Calculations on a (021)-oriented YAlC surface [Cmcm] with r²SCAN yield a vacuum work function of 2.88 eV.

With r2SCAN+rVV10, we obtain for SnS<sub>2</sub> [Fd-3m] a V/N of 23.2 Å3/atom.

With r2SCAN+rVV10, we obtain for BeCN2 [I-4m2] a D<sub>calc</sub> of 2.17 g cm⁻³, a ΔE vs. competing phases of 73 meV per atom and an E<sub>coh</sub> per atom of 5.87 eV atom⁻¹.

Calculations on ordered Mg<sub>0.25</sub>Hg<sub>0.75</sub>S [I-42m] (temperature: 300) with r²SCAN yield a κ<sub>ph</sub> ∥ c (300 K, BTE, r2SCAN) of 0.51 W m-1 K-1.

With GGA-PBEsol, we obtain for the (10-11) surface of Ni3RhGa4 [R3] (no spin) a surface energy per unit area of 1.54 J m⁻².

Calculations on LiBa<sub>2</sub>Ag<sub>3</sub>Bi<sub>4</sub> [P-4m2] (gap: HSE06, wavelength: 365, period: 100, width: 30, height: 150) with Meep, on PBEsol yield a wire-grid PER at 365 nm of 28.0 dB and a wire-grid transmittance T at λ = 365 nm of 66 %.

With r2SCAN+rVV10, we obtain for CuZnAuSiTe4 [I-4] a D<sub>calc</sub> of 6.53 g cm⁻³, a ΔE vs. competing phases of 57 meV per atom and an E<sub>coh</sub> per atom of 3.21 eV atom⁻¹.

Calculations on CdMn<sub>2</sub>SnO<sub>6</sub> [R3] with derived from displacements and Berry phases for the dielectric response (r2SCAN) yield a lowest polar transverse optical phonon frequency ω<sub>TO</sub> of 120 cm^-1.

Calculations on Ba<sub>3</sub>SrRe<sub>2</sub>O<sub>9</sub> [P-3m1] with r²SCAN yield a largest site-resolved magnetic moment of 0.69 Bohr magnetons, a magnetization of 0.00 T, an absolute DOS spin polarization at E<sub>F</sub> of 0.00 % and a ferromagnetic stabilization energy relative to the lowest competing magnetic order of -82 meV per magnetic atom.

Calculations on Cu<sub>2</sub>HgSnSe<sub>3</sub>S [Cm] (temperature: 300) with Boltzmann equation in the hybrid HSE06 (remark: k-mesh untested) yield an average lattice thermal conductivity at room temperature from the Boltzmann transport equation (HSE06) of 2.11 W m-1 K-1, a HSE06-BTE phonon thermal conductivity at room temperature, minimised over all directions of 1.88 W m-1 K-1 and a ratio of maximum to minimum directional lattice thermal conductivity at room temperature from the Boltzmann transport equation with HSE06 of 1.22.

With r²SCAN, we obtain for ScZr4N5 [I4/m] a ρ(300 K) for 8 nm × 8 nm wire (r2SCAN, SOC-corrected where applicable) of 19.4 μΩ·cm, a Drude momentum relaxation time of electrons at room temperature in r2SCAN, with any spin-orbit coupling correction included of 6.2 fs, a phonon-limited resistivity at 77 K from the Ziman formula (r2SCAN, including any spin-orbit correction) of 1.17 μΩ·cm, a bare plasma frequency from the r2SCAN functional, after any correction for spin-orbit effects of 7.23 eV, a phonon-limited TCR at room temperature (r2SCAN, including any SOC correction) of 0.444 % per K and a resistivity along the most resistive direction divided by that along the least resistive (r²SCAN, any spin-orbit correction included) of 1.27.

Calculations on BeSiSb<sub>2</sub> [I-42d] with r2SCAN+rVV10 yield a bulk modulus of 64 GPa.

With r2SCAN+rVV10, we obtain for Ag<sub>2</sub>HgSiSe<sub>4</sub> [I-4] a V/N of 25.5 Å3/atom.

With r²SCAN, we obtain for Tm<sub>5</sub>Al<sub>2</sub>O<sub>2</sub> [Imma] a bulk modulus of 82 GPa.

With r²SCAN, we obtain for a (01-15)-oriented In<sub>2</sub>Zr<sub>5</sub>N<sub>3</sub> surface [R-3m] a surface energy per unit area of 1.54 J m⁻².

With DD-r2SCANH with spin-orbit coupling, we obtain for Rb<sub>2</sub>O<sub>2</sub> [Immm] an excess of the smallest direct bandgap over the fundamental bandgap at the DD-r2SCANH level of 0.09 eV.